non-crystalline In–Ga–Zn oxide with [In]:[Ga]:[Zn] = 1:1:4, Zn atom (bonded to 4 O; 3.44 Å from the defect) at interstitial H (charge -1; as a hydroxyl; nearest metals Zn at 2.5 Å, In at 2.6 Å, Zn at 2.9 Å, In at 2.9 Å and Zn at 3.4 Å); HSE06 on r2SCAN geometries (remark: such values missed their lab check; a learned potential made the glass; metals trap two of the electrons, and in HSE06 such forms are almost never as stable as charge +1; includes a lasting rearrangement of the glass; the sign means little, as η is near 1); QCC C_Q for Zn-67: -21.0 MHz
thermal ALD Ni on Ni(111), pulse sequence Ni(CH2CHCH2)2 → O2 → H2, doses: 10 Pa for 2 s then 100 Pa for 10 s then 100 Pa for 10 s, with 5 s purges; a mean-field microkinetic model on r2SCAN+rVV10//rev-vdW-DF2 (worse than guessing on published processes) (remark: this model missed its lab check; the model has no sink for the precursor's carbon, so any that stays limits growth); minimum ALD-window substrate temperature (50–400 °C scanned): 100 °C
sulfur diffusion from below toward the Pd(111) surface, 1.7 S atoms/nm², from the lowest-energy site at a depth of 2.15–4.3 Å to the lowest-energy site within 2.15 Å below the surface; BEEF-vdW + harmonic transition-state theory on rescaled rev-vdW-DF2 geometries and vibrations (remark: not checked against measurements; the saddle leads to a state with a displaced host atom); log₁₀(k/s⁻¹) at 200 °C: 6.2; log₁₀(k/s⁻¹) at 300 °C: 7.5; log₁₀(k/s⁻¹) at 400 °C: 8.3
YAl3N4 (Cm), interstitial O, an ordered alloy, with the pure elements as reservoirs; r2SCAN with HSE06 band edges (remark: a lower state may be missing; not checked against measurements); formation energy (EF = Eg/2): -1.21 eV; equilibrium charge state for a mid-gap Fermi level: 0.00 e